With r2SCAN+U, we obtain for a (001)-oriented V2Gd2O7 surface (C2) (top layer V, then O, from the bulk band edges) an ionisation energy of 4.3 eV.
With r2SCAN, we obtain for a (110)-oriented WTmO4Cl surface (P-1) (top layer O, then Cl and W, from the bulk band edges) (remark: 4f levels left out) an ionisation energy of 8.6 eV.
Calculations on a (110)-oriented pyrite-type ZnS2 surface (top layer ZnS2 (out of Zn2S2), then S, from the bulk band edges) with HSE06 yield an ionisation energy of 5.7 eV.
With r2SCAN, we obtain for a (110)-oriented orthorhombic FeSi2 surface (top layer Si, then Si and Si, from the bulk band edges) an ionisation energy of 5.0 eV. When FeSi2 (β, Cmce) is measured, the ionisation energy is 4.71 eV (n-type film, epitaxial on Si(111), photoelectron threshold).
Calculations on a (110)-oriented thortveitite-type Mn2P2O7 surface (top layer 2 O, then Mn, from the bulk band edges) with r2SCAN+U yield an ionisation energy of 6.3 eV.
Calculations on a (011)-oriented C8H6Br2Cl2CuN4 surface (P2_1/c) (top layer Cl, then N, a half layer of C2H2, C, Cl and C, from the bulk band edges) with r2SCAN+rVV10 yield an ionisation energy of 6.0 eV.
With HSE06, we obtain for a (11-24)-oriented Ba3BO3As surface (P6_3/mmc) (top layer BaO, then BaBOAs, from the bulk band edges) an ionisation energy of 3.0 eV.
With HSE06, we obtain for a (101)-oriented reidite-type HfSiO4 surface (top layer O, then Si, O, O and HfO, from the bulk band edges) an ionisation energy of 9.3 eV.
With r2SCAN, we obtain for a (100)-oriented Ge5Si11 surface (Cm) (top layer GeSi3, then GeSi3, GeSi3, GeSi3 and GeSi3, from the bulk band edges) an ionisation energy of 4.9 eV.
Calculations on a (11-1)-oriented GaAgTeSe surface (Cc) (top layer Ag, then Se, from the bulk band edges) with HSE06 yield an ionisation energy of 5.6 eV.
With HSE06, we obtain for a (100)-oriented melilite-type V2ZnNa2O7 surface (top layer NaO, then VO, from the bulk band edges) an ionisation energy of 6.8 eV.
With r2SCAN, we obtain for a (010)-oriented Zn2SrF6 surface (C2/m) (top layer Zn2SrF6, then Zn2SrF6, from the bulk band edges) an ionisation energy of 7.5 eV.